Computed values

| Crystal | System | Theory | Remark | Result |
|---|---|---|---|---|
| Hf0.5Zr0.5O2 (Pca2₁) doped with Ce at 12.5% of the cation sublattice | stress-free, one quasi-random Hf14Zr14Ce4O64 cell, uniform polarization reversal with oxygen crossing the cation planes, through Pbcm | DFT (PBEsol) | not checked against measurements | switching barrier 148.8 meV per formula unit; energy of the reversed state relative to the start, with the dopants left in place 0.2 meV per formula unit; spontaneous polarization (half the charge switched along c) 71.1 μC/cm² |
| La,Nb-codoped polar orthorhombic HfO2 (Pca2₁) with 6.25% La and 6.25% Nb on the cation sites | stress-free, one quasi-random Hf28La2Nb2O64 cell, uniform polarization reversal with the polar and spacer layers swapping roles | DFT-LDA | not checked against measurements; the band's highest image may be no saddle; another path to the same state is lower | switching barrier 113.1 meV per formula unit |